First-principles data

| Formula | Symmetry | Case | Method | Result |
|---|---|---|---|---|
| Re2GaC | P6_3/mmc | - | MS1 | N(E) within ~0.2 eV of EF 0.764 states/eV per atom |
| ordered TiRhAs0.5P0.5 | P-4m2 | using the Zr2Rh2AsP cell parameters | DFT-PBEsol | lowest zone-center optical phonon frequency (negative if imaginary) 123.5 1/cm |
| As3P | P-1 | - | r2SCAN+D3(BJ) | V/N 22.5 Å³/atom |
| ordered K0.5Na0.5CuSe | P-3m1 | - | r2SCAN+D3(BJ) | V/N 21.2 Å³/atom |